DFT results

DFT-r2SCAN gives Ta2VRu5(100) surface (Pbam, No. 55) (8.0 Å film) a mean density of states in a window of roughly ±0.2 eV centred on EF of 0.770 states/eV per atom. DFT-r2SCAN gives a cobalt-for-nickel substitution (Co_Ni) in MoPt3Ni3 (P6_3/m, No. 176) (1 in 12) an a of 7.058 Å, a c of 4.319 Å, a mean dopant–neighbour distance over the 12 closest atoms of 2.638 Å and a change in average atomic volume of 0.220 %.